First-principles data

[PBEsol] ordered GeS0.4Se0.6 (Immm): calculated band gap = 0.0 eV
[PBEsol] PtPdSi (Pm), under biaxial strain of +0.75% in the (001) plane: calculated band gap = 0.0 eV
[HSE06] TaNbP2 (P1): calculated band gap = 0.0 eV
[AM05] B1 LaS, at a pressure of 6 GPa: calculated band gap = 0.0 eV [experiment: LaS (Fm-3m) at ambient pressure: band gap = 0 eV (a metal, no gap)]